Compound  Symmetry  Case  Theory  Remark  K<sub>0</sub> [GPa]
URuIn<sub>5</sub>  P4/mmm  -  DFT (PBEsol)  not the ground state  93
AgZnAlSe<sub>3</sub>  Cm  Cm ordering, 57% unlike pairs  PET-OMAD-S (machine-learned potential)  -  59
YPd<sub>2</sub>Al  P6<sub>3</sub>/mmc  -  PET-MAD-S 1.6 (machine-learned potential)  -  104
Sr<sub>3</sub>CdO<sub>4</sub>  Pm-3m  -  PBEsol+U  -  101
Ca<sub>2</sub>ZnSn  Fm-3m  -  r2SCAN meta-GGA  -  39
Mg<sub>3</sub>CuTi<sub>4</sub>N<sub>8</sub>  P1  -  PET-MAD-S 1.6 (machine-learned potential)  -  165
ZrTa<sub>3</sub>  Fm-3m  -  BEEF-vdW  -  163
Ag5Zn3  P2/m  -  r2SCAN meta-GGA  -  104
Pb3SnSSe3  Cm  -  MACE-MPA-0 (machine-learned potential)  -  44
ZrHfCrC  P-6m2  -  SevenNet-l3i5 (machine-learned potential)  -  137
K<sub>2</sub>HgSiSe<sub>4</sub>  I-42m  fixed K<sub>2</sub>HgGeSe<sub>4</sub> cell  MACE-MPA-0+D3(BJ) (machine-learned potential)  -  25
Zn<sub>3</sub>CdS<sub>2</sub>Se<sub>2</sub>  R-3m  -  MACE-MPA-0 (machine-learned potential)  -  72
La<sub>3</sub>Ru<sub>2</sub>Pb<sub>3</sub>  C2/m  -  r2SCAN meta-GGA  -  67
Ti<sub>3</sub>SnC  Pm-3m  -  SevenNet-l3i5 (machine-learned potential)  -  164
Zr<sub>6</sub>CuSn  Pm-3  -  PET-OMAD-S (machine-learned potential)  -  101
CrPt2Al  P4/mmm  -  r2SCAN meta-GGA  -  198